Simulation summary

rigid-ion Morse (force field) run on cubic BaTiO3 [Pm-3m], -0.5% uniaxial strain along [110] finished: energy relative to the unstrained cell = 0.235 meV/atom, uniaxial stress, positive in tension = -1.177 GPa